Computed values

We ran r2SCAN on Al$_8$As$_3$Sb$_5$ (#160) (R3m chemical order, 38% hetero-pairs) and found that its formation energy is -0.35 eV/atom.
When Al$_2$YLa$_3$O$_9$ (#156) is calculated with MACE-MPA-0 (machine-learned potential), the formation energy is -3.08 eV/atom.
When Ag2TiN2 (P-3m1) is calculated with r2SCAN, the formation energy is -0.34 eV/atom.
We ran BEEF-vdW on MnNiSi4 (P4/mmm) and found that its formation energy is -0.24 eV/atom.
When NiRu2Cu5 (Pmmm) is calculated with PBEsol, the formation energy is 0.21 eV/atom.
When H$_4$Hg$_2$P$_2$BrCl (#25) is calculated with rev-vdW-DF2, the formation energy is -0.25 eV/atom.
When HgBe$_2$SSe$_2$ (#36) is calculated with SevenNet-l3i5 (machine-learned potential), the formation energy is -0.62 eV/atom.
We ran optB88-vdW on PbCdSn2Se4 (Imma) (remark: doubtful: it includes the strain energy of another functional's geometry) and found that its formation energy is -0.55 eV/atom.